Task: estimate the hybrid DFT (HSE06) result for the (112̄0) face of Sc₄PtAu₂Zn (R3̄m) (7.0 Å thick).
Answer: density of states N(E) averaged over approximately EF ± 0.2 eV 0.624 states/eV per atom

Task: estimate the DFT (LDA) result for the (112̄0) face of VMo₂CrN₄ (P3m1) (5.5 Å thick).
Answer: density of states N(E) averaged over approximately EF ± 0.2 eV 0.697 states/eV per atom

Q: What does r2SCAN+D3(BJ)-ATM give for the (100) face of Ag₂CuInS₄ (I4̄) (14.0 Å thick)?
A: The density of states N(E) averaged over approximately EF ± 0.2 eV is 0.536 states/eV per atom.

Q: What does DFT-PBEsol give for a (100)-cut slab of Pd₅Au₇ (~13 Å slab cut parallel to {10-12} of the hexagonal parent structure, with Cd occupying the outermost Au sites)?
A: The density of states N(E) averaged over approximately EF ± 0.2 eV is 0.520 states/eV per atom.

Task: estimate the hybrid DFT (HSE06) result for a (101̄0)-cut slab of Au₅Al (~13 Å slab cut parallel to {11-20} of the hexagonal parent structure, with Ag occupying the outermost Au sites).
Answer: density of states N(E) averaged over approximately EF ± 0.2 eV 0.311 states/eV per atom

Task: estimate the SOGGA result for Ca₃Au₄Ge₂ (C2/m).
Answer: density of states N(E) averaged over approximately EF ± 0.2 eV 0.451 states/eV per atom

Task: estimate the DFT-PBEsol result for the (101) face of L10 VRh (10.8 Å thick) (remark: doubtful: the cells may differ in a second way, such as a distortion that only some of them made, so their differences needn't come from the stated change).
Answer: density of states N(E) averaged over approximately EF ± 0.2 eV 0.862 states/eV per atom

Task: estimate the BEEF-vdW result for BaMnN₃ (Cmcm).
Answer: density of states N(E) averaged over approximately EF ± 0.2 eV 0.466 states/eV per atom

Task: estimate the DFT-PBEsol result for the (101̄0) face of Y₂PdAs₂ (P6₃mc) (7.4 Å thick) (remark: doubtful).
Answer: density of states N(E) averaged over approximately EF ± 0.2 eV 0.453 states/eV per atom

Task: estimate the SG4 result for CaPtCuGa₂ (P4/nmm).
Answer: density of states N(E) averaged over approximately EF ± 0.2 eV 0.408 states/eV per atom

Q: What does hybrid DFT (HSE06) give for the (010) face of ZrWMoN₂ (Cc) (10.4 Å thick)?
A: The density of states N(E) averaged over approximately EF ± 0.2 eV is 0.317 states/eV per atom.

Q: What does DFT-PBEsol give for the (100) surface of LaCo2SiP (I4mm) (7.9 Å film)?
A: The density of states N(E) averaged over approximately EF ± 0.2 eV is 0.624 states/eV per atom and the max. atomic spin moment ms is 0.000 μ_B.

Task: estimate the DFT-PBEsol result for the (100) surface of RbCuFCl2 (I4/mcm) (14.6 Å film) (remark: doubtful: the k-mesh, or the interpolation on it, may be too coarse).
Answer: density of states N(E) averaged over approximately EF ± 0.2 eV 0.214 states/eV per atom

Q: What does DFT-PBEsol give for a (101) film of Ca3La4 (about 11 Å thick ({771} on the underlying cubic axes), with Li for the outermost Ca)?
A: The density of states N(E) averaged over approximately EF ± 0.2 eV is 1.442 states/eV per atom.

Task: estimate the SCAN+rVV10 result for the (101) surface of IrPtSn4 (P4/mmm) (14.8 Å film).
Answer: density of states N(E) averaged over approximately EF ± 0.2 eV 0.277 states/eV per atom

Task: estimate the hybrid DFT (HSE06) result for the (010) face of Ta₄Pd (Fmmm) (4.5 Å thick).
Answer: density of states N(E) averaged over approximately EF ± 0.2 eV 0.731 states/eV per atom

Q: What does HSE12s+SOC give for the (001) face of Mg₂Au₃Ag₄ (C2/m) (8.1 Å thick)?
A: The density of states N(E) averaged over approximately EF ± 0.2 eV is 0.302 states/eV per atom.

Q: What does vdW-DF2 give for a (110)-cut slab of FeCo₅Al₄ (~8 Å thick, outermost Al replaced by Zn)?
A: The density of states N(E) averaged over approximately EF ± 0.2 eV is 0.745 states/eV per atom and the max. atomic spin moment ms is 2.735 μ_B.

Task: estimate the DFT (r2SCAN) result for HoIn₃ (Pm3̄m) (remark: doubtful: the average over energy may be far from the value at the Fermi level itself, and can even change the other way).
Answer: density of states N(E) averaged over approximately EF ± 0.2 eV 1.397 states/eV per atom

Task: estimate the DFT-PBEsol result for FeCoPtNi (I4̄m2).
Answer: density of states N(E) averaged over approximately EF ± 0.2 eV 0.818 states/eV per atom, ⟨vF⟩ 3.067 10⁵ m/s, spin polarization P close to the Fermi level -52.04 %, polycrystalline shear modulus in the Voigt-Reuss-Hill approximation 105.4 GPa, Young's modulus (Voigt–Reuss–Hill average) 275.0 GPa and elastic stiffness coefficient c11 317.1 GPa

Q: What does HSE06+D3(BJ) give for a nanosheet of zirconium monochloride (ZrCl) (P3̄m1) (2 ML)?
A: The density of states N(E) averaged over approximately EF ± 0.2 eV is 0.486 states/eV per atom.

Task: estimate the DFT (r2SCAN) result for La₂NBi (P4/nmm).
Answer: density of states N(E) averaged over approximately EF ± 0.2 eV 0.085 states/eV per atom

Task: estimate the HISS+SOC result for the (100) face of PdCu₃ (I4/mmm) (9.2 Å thick).
Answer: density of states N(E) averaged over approximately EF ± 0.2 eV 0.193 states/eV per atom

Task: estimate the HSE12 result for the (010) face of Hf₃Ti₂C₂N₃ (Imm2) (8.9 Å thick) (remark: doubtful).
Answer: density of states N(E) averaged over approximately EF ± 0.2 eV 0.154 states/eV per atom